Ti$_6$RhAu in Pm$\bar{3}$, cubic was studied in r2SCAN, where its minimum Ti–Ti interatomic distance equals 2.50 Å, its minimum titanium–rhodium bond distance d$_{min}$ equals 2.82 Å and its minimum titanium–gold bond distance d$_{min}$ equals 2.83 Å. Within r²SCAN+U, LiMn$_2$GeO$_6$ in P1, triclinic is found to have a minimum germanium–oxygen bond distance d$_{min}$ of 1.83 Å, a minimum manganese–oxygen bond distance d$_{min}$ of 1.84 Å and a minimum lithium–oxygen bond distance d$_{min}$ of 1.94 Å. Within r2SCAN, TiNi2Pt in Cmcm is found to have a minimum titanium–nickel bond distance d$_{min}$ of 2.53 Å and a minimum nickel–platinum bond distance d$_{min}$ of 2.56 Å. Mg$_2$RuGe in P6$_3$/mmc, hexagonal was studied in r2SCAN, where its minimum ruthenium–germanium bond distance d$_{min}$ equals 2.46 Å and its minimum Mg–Mg interatomic distance equals 2.86 Å. YSc$_2$ZrS$_4$ in P2/m, monoclinic was studied in r2SCAN, where its minimum scandium–sulfur bond distance d$_{min}$ equals 2.58 Å, its minimum zirconium–sulfur bond distance d$_{min}$ equals 2.67 Å and its minimum yttrium–sulfur bond distance d$_{min}$ equals 2.71 Å. Within r2SCAN, MgRh$_2$Sb in I4/mmm, tetragonal is found to have a minimum magnesium–rhodium bond distance d$_{min}$ of 2.74 Å and a minimum rhodium–antimony bond distance d$_{min}$ of 2.74 Å. Cs$_2$KAuO$_2$ in P4$_2$/mnm, tetragonal was studied in r²SCAN+rVV10, where its minimum gold–oxygen bond distance d$_{min}$ equals 2.00 Å, its minimum potassium–oxygen bond distance d$_{min}$ equals 2.50 Å and its minimum cesium–oxygen bond distance d$_{min}$ equals 2.98 Å. Within r2SCAN, FeNiRhCu in F$\bar{4}$3m, cubic is found to have a minimum iron–nickel bond distance d$_{min}$ of 2.51 Å, a minimum iron–rhodium bond distance d$_{min}$ of 2.51 Å and a minimum nickel–copper bond distance d$_{min}$ of 2.51 Å. Within r2SCAN, Mn$_2$ZnGa$_2$ in C2/m, monoclinic is found to have a minimum zinc–gallium bond distance d$_{min}$ of 2.48 Å and a minimum Mn–Mn interatomic distance of 2.65 Å. Within r²SCAN+rVV10, BaLaI4 in C2/c is found to have a minimum lanthanum–iodine bond distance d$_{min}$ of 3.34 Å and a minimum barium–iodine bond distance d$_{min}$ of 3.49 Å. Within r2SCAN, Rh$_3$Ge in I4/mcm, tetragonal is found to have a minimum rhodium–germanium bond distance d$_{min}$ of 2.47 Å. Within r2SCAN, Ti3Mn3SiAs2 in P-62m is found to have a minimum manganese–silicon bond distance d$_{min}$ of 2.41 Å, a minimum manganese–arsenic bond distance d$_{min}$ of 2.50 Å and a minimum titanium–arsenic bond distance d$_{min}$ of 2.67 Å. Within r2SCAN, LaGd$_2$Mg$_3$CdIn$_2$ in Amm2, orthorhombic is found to have a minimum magnesium–cadmium bond distance d$_{min}$ of 2.93 Å, a minimum magnesium–indium bond distance d$_{min}$ of 2.94 Å, a minimum gadolinium–cadmium bond distance d$_{min}$ of 3.21 Å and a minimum lanthanum–cadmium bond distance d$_{min}$ of 3.31 Å. Within r²SCAN+rVV10, C$_{14}$H$_9$MnO$_7$ in P$\bar{1}$, triclinic is found to have a minimum hydrogen–carbon bond distance d$_{min}$ of 1.08 Å, a minimum carbon–oxygen bond distance d$_{min}$ of 1.14 Å, a minimum C–C interatomic distance of 1.38 Å and a minimum manganese–carbon bond distance d$_{min}$ of 1.78 Å. Sr$_5$ZnIn$_4$ in P4/mmm, tetragonal was studied in r2SCAN, where its minimum strontium–zinc bond distance d$_{min}$ equals 3.42 Å and its minimum strontium–indium bond distance d$_{min}$ equals 3.50 Å. YScIn$_2$Te$_4$ in P2/m, monoclinic was studied in r²SCAN+rVV10, where its minimum scandium–tellurium bond distance d$_{min}$ equals 2.97 Å, its minimum yttrium–tellurium bond distance d$_{min}$ equals 3.06 Å and its minimum indium–tellurium bond distance d$_{min}$ equals 3.30 Å. C$_{16}$H$_{12}$Cl$_2$O$_3$ in Cc, monoclinic was studied in r²SCAN+rVV10, where its minimum hydrogen–oxygen bond distance d$_{min}$ equals 0.97 Å, its minimum carbon–hydrogen bond distance d$_{min}$ equals 1.08 Å, its minimum carbon–oxygen bond distance d$_{min}$ equals 1.22 Å, its minimum C–C interatomic distance equals 1.39 Å and its minimum carbon–chlorine bond distance d$_{min}$ equals 1.73 Å. GaSBr7 in Pc was studied in r²SCAN+rVV10, where its minimum sulfur–bromine bond distance d$_{min}$ equals 2.22 Å and its minimum gallium–bromine bond distance d$_{min}$ equals 2.32 Å. Within r2SCAN, YAu$_{11}$Ga in C2/m, monoclinic is found to have a minimum gold–gallium bond distance d$_{min}$ of 2.56 Å, a minimum Au–Au interatomic distance of 2.72 Å and a minimum yttrium–gold bond distance d$_{min}$ of 3.28 Å. Sr$_{12}$MgZn$_5$ in Immm, orthorhombic was studied in r2SCAN, where its minimum Zn–Zn interatomic distance equals 2.56 Å, its minimum strontium–zinc bond distance d$_{min}$ equals 3.28 Å and its minimum strontium–magnesium bond distance d$_{min}$ equals 3.76 Å. LiPuVF6 in P-31c was studied in r²SCAN+U, where its minimum lithium–fluorine bond distance d$_{min}$ equals 2.02 Å, its minimum vanadium–fluorine bond distance d$_{min}$ equals 2.07 Å and its minimum plutonium–fluorine bond distance d$_{min}$ equals 2.31 Å. CsTbSnI$_6$ in P312, trigonal was studied in r²SCAN+rVV10, where its minimum terbium–iodine bond distance d$_{min}$ equals 3.04 Å, its minimum tin–iodine bond distance d$_{min}$ equals 3.16 Å and its minimum cesium–iodine bond distance d$_{min}$ equals 3.75 Å. Within r²SCAN+rVV10, Cs2LiHfSb2 in Ibam is found to have a minimum hafnium–antimony bond distance d$_{min}$ of 2.86 Å, a minimum lithium–antimony bond distance d$_{min}$ of 2.98 Å and a minimum cesium–antimony bond distance d$_{min}$ of 3.81 Å. Y8GeTe4S3 in R-3m was studied in r²SCAN+rVV10, where its minimum yttrium–sulfur bond distance d$_{min}$ equals 2.77 Å, its minimum yttrium–germanium bond distance d$_{min}$ equals 2.80 Å and its minimum yttrium–tellurium bond distance d$_{min}$ equals 3.10 Å.